1. Si(110) with a full monolayer of H in on-top sites, band of the bend of SiH bonded to three Si (6 modes per cell) at the reacting site before the step Si-H* + SiMe3(NMe2) → Si-SiMe3* + HNMe2, lateral cell size 1.3 nm²: r2SCAN+rVV10 harmonic wavenumber of the band's lowest mode 615 cm-1, harmonic wavenumber of the band's highest mode 636 cm-1
2. bare β-Si3N4(0001), band of the C-H stretch of CH2 bonded to C and N (the 2nd highest in wavenumber of 3 such; 3 modes per cell) at the reacting site after the step Hf(NEtMe)4 → Hf(NEtMe)3* + NEtMe*, 1.5 nm² cell: r2SCAN+rVV10 (remark: such values missed their lab check in r2SCAN+rVV10; the product may have lower forms) harmonic wavenumber of the band's lowest mode 2994 cm-1, harmonic wavenumber of the band's highest mode 3049 cm-1, harmonic wavenumber (as seen by a field normal to the surface) 3009 cm-1, harmonic wavenumber (as seen by a field parallel to the surface) 3019 cm-1
3. (101) face of α-cristobalite SiO₂ bearing 2.4 –OSi(CH3)3 and 2.4 –OH groups per square nanometer, band of the bend of OH bonded to Si (mixed with the rock of CH3 bonded to Si; Si-O stretch of OH bonded to Si; 2 modes per cell), lateral cell size 1.6 nm²: r2SCAN+rVV10 (remark: such values missed their lab check in r2SCAN+rVV10; one of several forms of this termination; less sure, as it couples to atoms that were held) harmonic wavenumber of the band's lowest mode 842 cm-1, harmonic wavenumber of the band's highest mode 848 cm-1
4. a-Al₂O₃ (7.2 OH/nm²), band of the antisymmetric C-H stretch of CH3 bonded to Si (6 modes per cell) at the reacting site after the step O-H* + SiMe3(NMe2) → O-SiMe3* + HNMe2, lateral cell size 1.1 nm²: r2SCAN+rVV10 (remark: such values missed their lab check in r2SCAN+rVV10; one small patch, and a learned potential made the glass; the product may have lower forms) harmonic wavenumber of the band's lowest mode 3080 cm-1, harmonic wavenumber of the band's highest mode 3092 cm-1
5. otherwise H-covered Ge(110), band of the bend of GeH bonded to three Ge (2 modes per cell) at the reacting site before the step AsH3(g) → AsH2* + H* (at two bonded surface atoms (bare Ge and bare Ge)), 1.4 nm² cell: r2SCAN+rVV10 harmonic wavenumber of the band's lowest mode 566 cm-1, harmonic wavenumber of the band's highest mode 580 cm-1